Simulation summary

crystal; symmetry; system; method; result
ZrCuGe; No. 139; gallium substituting for germanium, 10% Ga substitution; DFT (PBEsol); density of states within about 0.4 eV of the Fermi energy 0.389 states/eV per atom
NiAs-type AlP; No. 194; carbon substituting for phosphorus, 1-in-18 replacement; DFT (PBEsol); density of states within about 0.4 eV of the Fermi energy 0.255 states/eV per atom
K₃ZnF₆; No. 87; neutral interstitial lithium atom, 30-atom supercell; r2SCAN meta-GGA; density of states within about 0.4 eV of the Fermi energy 0.520 states/eV per atom
La2Zn2Al3; P21/m; neutral Al vacancy (9-fold site), 28-atom cell; r2SCAN+SOC; density of states within about 0.4 eV of the Fermi energy 0.550 states/eV per atom
CuAu-type NbIr; -; -; DFT-LDA; density of states within about 0.4 eV of the Fermi energy 0.801 states/eV per atom
MgIrZn₂; No. 119; gold substituting for magnesium, 1-in-9 replacement; vdW-DF2; density of states within about 0.4 eV of the Fermi energy 0.418 states/eV per atom
MnFe₄CoNi₂; No. 10; neutral cobalt-on-iron antisite (next to 4 Fe, 4 Mn and 4 Ni), 32-atom supercell; HSE06 hybrid DFT; "density of states within about 0.4 eV of the Fermi energy 0.357 states/eV per atom; spin polarization around the Fermi energy -41.37 %; total magnetic moment per cell 73.75 Bohr magnetons; maximum site-projected spin moment 3.616 Bohr magnetons"
Ca₂Pt₆Si₃; No. 157; neutral silicon-on-platinum antisite (10-fold site), 33-atom supercell; DFT-LDA; density of states within about 0.4 eV of the Fermi energy 0.430 states/eV per atom
TaPt3Se8; P-3m1; Cl substituting for Se (site 2 of 4), 1 in 24; DFT-LDA; density of states within about 0.4 eV of the Fermi energy 0.369 states/eV per atom
BaMg2Ag4; I4/mmm; -; DFT-LDA; density of states within about 0.4 eV of the Fermi energy 0.382 states/eV per atom
GeSi7C7Sn; Cm; neutral C vacancy (site 5 of 7), 48-atom cell; SG4; density of states within about 0.4 eV of the Fermi energy 0.049 states/eV per atom
Hf₂WIrO₈; No. 35; -; DFT (PBEsol); "density of states within about 0.4 eV of the Fermi energy 0.179 states/eV per atom; arithmetic mean of the Voigt and Reuss shear moduli 93.78 GPa; Hill Young's modulus EH 249.6 GPa; Hill-averaged Poisson ratio 0.331; vL (polycrystal) 6.039 km s⁻¹; transverse wave speed cT in a polycrystalline solid 3.038 km s⁻¹"